First-principles data

step from cyclo[CCHCH(O)CHCHCH]* and O* (initial state) to cyclo[CCCH(O)CHCHCH]* and OH* (final state) on the Ru(10-15) facet / harmonic transition-state theory on optB88-vdW//rev-vdW-DF2 (remark: the same calculation in rev-vdW-DF2 missed its lab check on barriers) / log10 of the forward rate coefficient in s⁻¹ per surface site at 200 °C, for unit coverages of the reactants: -0.1 / log10 of the forward rate coefficient in s⁻¹ per surface site at 300 °C, for unit coverages of the reactants: 2.3 / log10 of the forward rate coefficient in s⁻¹ per surface site at 400 °C, for unit coverages of the reactants: 4.0 / base-10 logarithm of the per-site reverse rate constant in s⁻¹ at 300 °C and unit coverages: 1.7
the reaction Mo(CO)6* → Mo(CO)5* + CO* on Mo(110) precovered with 9.1 CO per nm², 1.75 nm² cell / harmonic transition-state theory on optB88-vdW//rev-vdW-DF2 (remark: the same calculation in rev-vdW-DF2 missed its lab check on clean surfaces' barriers; may be too fast, as any rise to the separated fragments isn't counted) / decadic logarithm of the forward rate coefficient in s⁻¹ at 200 °C: 6.8 / decadic logarithm of the forward rate coefficient in s⁻¹ at 300 °C: 7.9 / decadic logarithm of the forward rate coefficient in s⁻¹ at 400 °C: 8.7 / log10(sr) at 300 °C, with sr the reactive sticking coefficient without blocking by the layer: 0.0